Computed values

With r2SCAN-L, we obtain for K(Ba) in Ba2Mg17 (space group No. 166) (substitution level 1/4) (remark: doubtful: it includes the strain energy of another functional's geometry) a ΔE_sub of 1.26 eV. Calculations on Hf(Nb) in Ti2NbSn (space group No. 131) (substitution level 1/8) with HSE06 yield a ΔE_sub of 0.08 eV. With r2SCAN+D3(BJ)-ATM, we obtain for F substituting for O (4-fold site) in Ba2CaMoO6 (space group C2/m) (1 in 18) a ΔE_sub of -0.90 eV. Calculations on Mg(Sn) (site 1 of 2) in Au3In4Sn2 (space group No. 156) (substitution level 1/8) with MACE-MPA-0 (machine-learned potential) yield a ΔE_sub of -0.66 eV. With PBEsol, we obtain for Bi(Sc) in scandium monotelluride (space group No. 194) (substitution level 1/16) a ΔE_sub of 3.57 eV. With r2SCAN, we obtain for Pd substituting for Ni (3-fold site) in Ti4NbNi3Ge4 (space group Pm) (1 in 6) a ΔE_sub of -0.24 eV. With LDA, we obtain for Bi(Mo) in 3R-molybdenum disulfide (substitution level 1/12) (remark: doubtful: it includes the strain energy of another functional's geometry) a ΔE_sub of 6.41 eV. With AM05, we obtain for Sb substituting for Te in MgTe2 (space group Pnnm) (1 in 32) (remark: doubtful: it includes the strain energy of another functional's geometry) a ΔE_sub of 1.12 eV.